DFT results

Within scalar-relativistic r2SCAN, a single gas-phase pair of neutral Os and Tl atoms (lowest-energy state found, classical scattering from the repulsive branch, Os incident on Tl at rest, as a function of laboratory energy) (remark: not checked against measurements) is found to have a nuclear stopping cross section (at 193 eV) of 572 eV Å², a nuclear stopping cross section (at 579 eV) of 1130 eV Å², a nuclear stopping cross section (at 1931 eV) of 2230 eV Å² and a nuclear stopping cross section (at 5792 eV) of 3910 eV Å².